First-principles data

Compound	Space group	Case	Theory	Remark	Result
amorphous multicomponent oxide with In, Ga and Zn cations in a mole ratio of 5:1:3	-	In atom (neighbours O at 2.12, 2.14, 2.18, 2.19, 2.44 and 2.59 Å; nearest metal Zn at 3.31 Å; 2.68 Å from the defect) at interstitial H (charge +1; as a hydroxyl; nearest metals In at 2.6 Å, In at 2.6 Å, In at 2.7 Å, In at 2.7 Å and In at 2.8 Å)	r2SCAN ΔSCF	not checked against measurements; a learned potential made the glass; without the cell's charged background, about 0.2 eV higher per unit of positive charge	In 3d XPS binding energy shift vs. the mean over In atoms in the defect-free film 0.34 eV
amorphous In-Ga mixed oxide with a molar In-to-Ga ratio of 3:1	-	In atom (with a share of the trapped electrons; neighbours O at 2.08, 2.18 and 2.24 Å; nearest metal In at 2.97 Å; 1.56 Å from the defect) at an O vacancy (charge 0; the missing O was bonded to 3 In; nearest metals In at 1.6 Å, In at 2.2 Å, In at 2.6 Å, In at 2.8 Å and Ga at 3.0 Å)	r2SCAN ΔSCF	not checked against measurements; a learned potential made the glass	In 3d XPS binding energy shift vs. the mean over In atoms in the defect-free film -0.07 eV
amorphous multicomponent oxide with In, Ga and Zn cations in a mole ratio of 5:1:6	-	metal with a share of the trapped electrons at an O vacancy (charge 0)	HSE06 ΔSCF on r2SCAN geometries	not checked against measurements; a learned potential made the glass; some sites may ionize in a larger cell; some sites include a lasting rearrangement of the glass	highest indium 3d binding-energy shift among the 26 sites occupied by indium, with that element's mean in the defect-free film taken as zero 0.17 eV; 1σ of the In 3d CLS (N = 26 sites with In as that atom) 0.30 eV; mean In 3d core-level binding-energy shift over the 14 sites bonded to 3 O (relative to the In mean in the defect-free film) -0.35 eV; mean In 3d core-level binding-energy shift over the 9 sites bonded to 4 O (relative to the In mean in the defect-free film) -0.37 eV; mean In 3d core-level binding-energy shift over the 3 sites bonded to 5 O (relative to the In mean in the defect-free film) -0.22 eV; Zn 2p XPS binding-energy shift from the element's average in the defect-free film (mean over 9 Zn-occupied sites) 0.04 eV
amorphous multicomponent oxide with In, Ga and Zn cations in a mole ratio of 3:2:1	-	In atom (neighbours O at 2.12, 2.13, 2.13, 2.17 and 2.18 Å; nearest metal Zn at 2.99 Å; 2.37 Å from the defect) at an O vacancy (charge +2; the missing O was bonded to 2 In and 1 Ga; nearest metals Ga at 2.1 Å, In at 2.4 Å, In at 2.4 Å, In at 3.5 Å and Ga at 3.7 Å)	r2SCAN ΔSCF	not checked against measurements; a learned potential made the glass; without the cell's charged background, about 0.2 eV higher per unit of positive charge	In 3d XPS binding energy shift vs. the mean over In atoms in the defect-free film 0.17 eV
amorphous In-Ga oxide (In:Ga = 1:1)	-	random atom, defect-free	LAK ΔSCF on r2SCAN geometries	not checked against measurements; a learned potential made the glass	ΔE$_{B}$(In 3d) relative to the In average in the defect-free film (mean of 16 sites) -0.11 eV; In 3d core-level binding energy shift relative to the In average in the defect-free film (minimum over 16 sites) -0.77 eV; maximum ΔE$_{B}$(In 3d) over 16 sites, referenced to the mean for In in the defect-free film 0.55 eV; In 3d ΔBE spread (1σ over 16 sites) 0.29 eV; mean In 3d core-level binding-energy shift over the 5 sites bonded to 5 O (relative to the In mean in the defect-free film) 0.00 eV; mean In 3d core-level binding-energy shift over the 10 sites bonded to 6 O (relative to the In mean in the defect-free film) -0.13 eV
amorphous multicomponent oxide with In, Ga and Zn cations in a mole ratio of 2:1:1	-	In atom (with a share of the trapped electrons; neighbours O at 2.17, 2.20, 2.22, 2.24 and 2.32 Å; nearest metal In at 2.78 Å; 3.2 Å from the defect) at interstitial H (charge -1; as a hydroxyl; nearest metals In at 2.4 Å, Ga at 2.5 Å, In at 2.8 Å, In at 2.8 Å and In at 3.2 Å)	r2SCAN ΔSCF	not checked against measurements; a learned potential made the glass; it may ionize in a larger cell; metals trap two of the electrons, and in HSE06 such forms are almost never as stable as charge +1; includes a lasting rearrangement of the glass; without the cell's charged background, about 0.2 eV higher per unit of positive charge	In 3d XPS binding energy shift vs. the mean over In atoms in the defect-free film -0.76 eV
a-In$_{2}$O$_{3}$	-	metal with a share of the trapped electrons at an O vacancy (charge 0)	HSE06 ΔSCF on r2SCAN geometries	not checked against measurements; a learned potential made the glass; most sites may ionize in a larger cell; some sites aren't minima in HSE06; some sites include a lasting rearrangement of the glass	In 3d XPS binding-energy shift from the element's average in the defect-free film (mean over 37 In-occupied sites) -0.34 eV; In 3d BE shift vs. the defect-free film's In mean (lowest of 37 In sites) -0.98 eV; highest indium 3d binding-energy shift among the 37 sites occupied by indium, with that element's mean in the defect-free film taken as zero 0.18 eV; 1σ of the In 3d CLS (N = 37 sites with In as that atom) 0.22 eV; mean In 3d core-level binding-energy shift over the 5 sites bonded to 3 O (relative to the In mean in the defect-free film) -0.47 eV; mean In 3d core-level binding-energy shift over the 21 sites bonded to 4 O (relative to the In mean in the defect-free film) -0.32 eV
amorphous In-Zn mixed oxide with a molar In-to-Zn ratio of 5:1	-	In atom (neighbours O at 2.10, 2.18, 2.23, 2.27 and 2.37 Å; H at 1.74 Å; nearest metal Zn at 3.14 Å; 1.74 Å from the defect) at interstitial H (charge -1; as H on metal; nearest metals In at 1.7 Å, In at 1.8 Å, In at 2.7 Å, Zn at 3.4 Å and Zn at 3.6 Å)	HSE06 ΔSCF on r2SCAN geometries	not checked against measurements; a learned potential made the glass; usually not the lowest form at this charge; without the cell's charged background, about 0.2 eV higher per unit of positive charge	In 3d XPS binding energy shift vs. the mean over In atoms in the defect-free film 0.05 eV
amorphous multicomponent oxide with In, Ga and Zn cations in a mole ratio of 2:1:3	-	In atom (neighbours O at 2.10, 2.16, 2.19 and 2.20 Å; H at 1.80 Å; nearest metal Zn at 3.10 Å; 1.8 Å from the defect) at an O vacancy with one H 3.7 Å away (charge +1; as H on metal; the missing O was bonded to 3 In and 2 Zn; the metals nearest to the vacant site are Zn at 2.2 Å, In at 2.2 Å, In at 2.3 Å, In at 2.5 Å and Zn at 2.5 Å)	HSE06 ΔSCF on r2SCAN geometries	not checked against measurements; a learned potential made the glass; without the cell's charged background, about 0.2 eV higher per unit of positive charge	In 3d XPS binding energy shift vs. the mean over In atoms in the defect-free film -0.01 eV
amorphous In-Zn mixed oxide with a molar In-to-Zn ratio of 1:5	-	metal with a share of the trapped electrons at interstitial H (charge -1; with two electrons trapped on metals)	LAK ΔSCF on r2SCAN geometries	not checked against measurements; a learned potential made the glass; without the cell's charged background, about 0.2 eV higher per unit of positive charge; most sites may ionize in a larger cell; most sites include a lasting rearrangement of the glass; most sites are probably less stable than at charge +1	In 3d XPS binding-energy shift from the element's average in the defect-free film (mean over 14 In-occupied sites) -0.57 eV; In 3d BE shift vs. the defect-free film's In mean (lowest of 14 In sites) -1.00 eV; highest indium 3d binding-energy shift among the 14 sites occupied by indium, with that element's mean in the defect-free film taken as zero 0.06 eV; mean In 3d core-level binding-energy shift over the 7 sites bonded to 3 O (relative to the In mean in the defect-free film) -0.50 eV; mean In 3d core-level binding-energy shift over the 6 sites bonded to 4 O (relative to the In mean in the defect-free film) -0.65 eV
a-InGaZnO$_{4}$	-	In atom (neighbours O at 2.12, 2.13, 2.14, 2.16, 2.19 and 2.24 Å; nearest metal Zn at 3.05 Å; 2.8 Å from the defect) at interstitial H (charge +1; as a hydroxyl; nearest metals Ga at 2.3 Å, In at 2.5 Å, Zn at 2.5 Å, In at 2.8 Å and In at 3.4 Å)	LAK ΔSCF on r2SCAN geometries	not checked against measurements; a learned potential made the glass; includes a lasting rearrangement of the glass; without the cell's charged background, about 0.2 eV higher per unit of positive charge	In 3d XPS binding energy shift vs. the mean over In atoms in the defect-free film -0.63 eV
amorphous In-Ga-Zn oxide (In:Ga:Zn = 3:1:1)	-	In atom (with a share of the trapped electrons; neighbours O at 2.11, 2.16, 2.16 and 2.20 Å; nearest metal Zn at 2.58 Å; 2.67 Å from the defect) at interstitial H (charge -1; as a hydroxyl; nearest metals Ga at 2.5 Å, In at 2.6 Å, In at 2.7 Å, Zn at 2.8 Å and In at 2.8 Å)	LAK ΔSCF on r2SCAN geometries	not checked against measurements; a learned potential made the glass; it may ionize in a larger cell; metals trap two of the electrons, and in HSE06 such forms are almost never as stable as charge +1; without the cell's charged background, about 0.2 eV higher per unit of positive charge	In 3d XPS binding energy shift vs. the mean over In atoms in the defect-free film -0.75 eV
amorphous multicomponent oxide with In, Ga and Zn cations in a mole ratio of 1:4:1	-	In atom (with a share of the trapped electrons; neighbours O at 2.11, 2.17, 2.24, 2.46 and 2.46 Å; nearest metal Ga at 2.56 Å; 2.75 Å from the defect) at interstitial H (charge -1; as a hydroxyl; nearest metals In at 2.4 Å, Ga at 2.5 Å, Ga at 2.7 Å, In at 2.8 Å and In at 2.8 Å)	LAK ΔSCF on r2SCAN geometries	not checked against measurements; a learned potential made the glass; metals trap two of the electrons, and in HSE06 such forms are almost never as stable as charge +1; includes a lasting rearrangement of the glass; without the cell's charged background, about 0.2 eV higher per unit of positive charge	In 3d XPS binding energy shift vs. the mean over In atoms in the defect-free film -0.43 eV
a-SiO$_{2}$-coated a-InGaZnO$_{4}$ (model structure 2)	-	In atom (bonded to 5 O at 2.07 to 2.48 Å and 1 N at 2.12 Å; bonded to the added N; 0.3 Å into the amorphous InGaZnO4 from the interface) at an O vacancy with added N (charge +1; 1.6 Å into the amorphous SiO2 from the interface) in a stack	PBEsol ΔSCF on HSE06 geometries	atoms' shifts narrowly missed their lab check; one small model of the interface	change in the same atom's In 3d binding energy on introducing the defect 0.26 eV; In 3d binding-energy shift excluding final-state screening, vs. the same atom with no defect 0.37 eV; final-state contribution to the In 3d core-level shift relative to the same atom without the defect -0.11 eV
amorphous In-Ga mixed oxide with a molar In-to-Ga ratio of 2:1	-	In atom (neighbours O at 2.07, 2.11, 2.15, 2.15 and 2.16 Å; nearest metal Ga at 3.03 Å; 2.21 Å from the defect) at an O vacancy (charge +2; the missing O was bonded to 4 In; nearest metals In at 2.2 Å, In at 2.4 Å, In at 2.6 Å, In at 2.7 Å and In at 3.5 Å)	r2SCAN ΔSCF	not checked against measurements; a learned potential made the glass; without the cell's charged background, about 0.2 eV higher per unit of positive charge	In 3d XPS binding energy shift vs. the mean over In atoms in the defect-free film 0.14 eV
α-SnO	P4/nmm	complex formed by a F-on-O substitution and an In-on-Sn substitution, charge 0, atom: In with 3 O at 2.30 to 2.44 Å and 1 F at 2.51 Å, part of the defect	HSE06 ΔSCF on r2SCAN geometries	such values missed their lab check, which had only other elements	In 3d core-level shift with respect to In_Sn in the -1 charge state 0.37 eV
HfO$_{2}$ on InGaZn$_{4}$O$_{7}$ (both amorphous)	-	In atom (bonded to 6 O at 2.12 to 2.25 Å; 4.1 Å from the defect's centre; 4.1 Å into the amorphous InGaZn4O7 from the interface) at a Zn vacancy with added H (charge -1; 1.4 Å into the amorphous InGaZn4O7 from the interface) in a stack	PBEsol ΔSCF on HSE06 geometries	atoms' shifts narrowly missed their lab check; one small model of the interface; includes a wider rearrangement of the stack; the passivant doesn't stay bonded at the defect	change in the same atom's In 3d binding energy on introducing the defect -0.52 eV; In 3d binding-energy shift excluding final-state screening, vs. the same atom with no defect -0.59 eV; final-state contribution to the In 3d core-level shift relative to the same atom without the defect 0.07 eV
amorphous In-Zn mixed oxide with a molar In-to-Zn ratio of 2:1	-	In atom (with a share of the trapped electrons; neighbours O at 2.16, 2.16, 2.29 and 2.34 Å; nearest metal In at 3.08 Å; 2.77 Å from the defect) at interstitial H (charge -1; as a hydroxyl; nearest metals Zn at 2.3 Å, In at 2.5 Å, In at 2.7 Å, In at 2.8 Å and In at 2.9 Å)	r2SCAN ΔSCF	not checked against measurements; a learned potential made the glass; it may ionize in a larger cell; metals trap two of the electrons, and in HSE06 such forms are almost never as stable as charge +1; without the cell's charged background, about 0.2 eV higher per unit of positive charge	In 3d XPS binding energy shift vs. the mean over In atoms in the defect-free film -0.21 eV
amorphous multicomponent oxide with In, Ga and Zn cations in a mole ratio of 2:1:2	-	In atom (with a share of the trapped electrons; neighbours O at 2.10, 2.24, 2.28 and 2.46 Å; nearest metal Ga at 2.62 Å; 2.2 Å from the defect) at an O vacancy holding one H (charge -1; as H on metal; the missing O was bonded to 3 In and 1 Ga; nearest metals Ga at 1.8 Å, In at 2.2 Å, In at 2.4 Å, In at 2.5 Å and Ga at 3.4 Å)	r2SCAN ΔSCF	not checked against measurements; a learned potential made the glass; it may ionize in a larger cell; metals trap two of the electrons, and in HSE06 such forms are almost never as stable as charge +1; without the cell's charged background, about 0.2 eV higher per unit of positive charge	In 3d XPS binding energy shift vs. the mean over In atoms in the defect-free film -0.40 eV
amorphous multicomponent oxide with In, Ga and Zn cations in a mole ratio of 1:1:2	-	In atom (with a share of the trapped electrons; neighbours O at 2.23, 2.23 and 2.33 Å; nearest metal Zn at 2.84 Å; 2.91 Å from the defect) at interstitial H (charge -1; as a hydroxyl; nearest metals Ga at 2.3 Å, Ga at 2.4 Å, In at 2.8 Å, In at 2.8 Å and Zn at 2.9 Å)	r2SCAN ΔSCF	not checked against measurements; a learned potential made the glass; it may ionize in a larger cell; metals trap two of the electrons, and in HSE06 such forms are almost never as stable as charge +1; includes a lasting rearrangement of the glass; without the cell's charged background, about 0.2 eV higher per unit of positive charge	In 3d XPS binding energy shift vs. the mean over In atoms in the defect-free film -0.28 eV
amorphous multicomponent oxide with In, Ga and Zn cations in a mole ratio of 2:3:1	-	In atom (neighbours O at 2.09, 2.14, 2.16, 2.21 and 2.47 Å; H at 1.96 Å; nearest metal Zn at 2.97 Å; 1.96 Å from the defect) at interstitial H (charge -1; as H on metal; nearest metals In at 2.0 Å, In at 2.0 Å, Ga at 2.6 Å, Zn at 3.2 Å and In at 3.3 Å)	LAK ΔSCF on r2SCAN geometries	not checked against measurements; a learned potential made the glass; usually not the lowest form at this charge; without the cell's charged background, about 0.2 eV higher per unit of positive charge	In 3d XPS binding energy shift vs. the mean over In atoms in the defect-free film -0.19 eV
HfO$_{2}$ on InGaZnO$_{4}$ (both amorphous)	-	In atom (bonded to 4 O at 2.01 to 2.18 Å; 2.4 Å from the defect's centre; 1.5 Å into the amorphous InGaZnO4 from the interface) at an O vacancy (charge 0; 2.4 Å into the amorphous InGaZnO4 from the interface) in a stack	r2SCAN ΔSCF on HSE06 geometries	atoms' shifts narrowly missed their lab check; one small model of the interface; includes a wider rearrangement of the stack; atoms move off their sites	ΔE$_{B}$(In 3d) referenced to the average line position inside the a-InGaZnO$_{4}$ layer without the defect -0.19 eV
amorphous In-Zn oxide (In:Zn = 1:3)	-	In atom (with a share of the trapped electrons; neighbours O at 2.14, 2.20, 2.21 and 2.38 Å; nearest metal Zn at 2.81 Å; 1.89 Å from the defect) at an O vacancy with one H 2.2 Å away (charge -1; as H on metal; the missing O was bonded to 1 In and 3 Zn; the metals nearest to the vacant site are Zn at 1.6 Å, In at 1.9 Å, Zn at 2.1 Å, Zn at 2.2 Å and Zn at 3.2 Å)	HSE06 ΔSCF on r2SCAN geometries	not checked against measurements; a learned potential made the glass; the structure isn't a minimum in HSE06; it may ionize in a larger cell; metals trap two of the electrons, and in HSE06 such forms are almost never as stable as charge +1; without the cell's charged background, about 0.2 eV higher per unit of positive charge	In 3d XPS binding energy shift vs. the mean over In atoms in the defect-free film -0.58 eV
amorphous multicomponent oxide with In, Ga and Zn cations in a mole ratio of 1:2:1	-	metal with a share of the trapped electrons at an O vacancy holding one H (charge -1; with two electrons trapped on metals)	r2SCAN ΔSCF	not checked against measurements; a learned potential made the glass; without the cell's charged background, about 0.2 eV higher per unit of positive charge; some sites may ionize in a larger cell; some sites aren't minima in HSE06; some sites include a lasting rearrangement of the glass; most sites are probably less stable than at charge +1	mean In 3d core-level binding-energy shift over the 3 sites bonded to 3 O (relative to the In mean in the defect-free film) -0.66 eV; mean In 3d core-level binding-energy shift over the 13 sites bonded to 4 O (relative to the In mean in the defect-free film) -0.47 eV; mean In 3d core-level binding-energy shift over the 3 sites bonded to 5 O (relative to the In mean in the defect-free film) -0.59 eV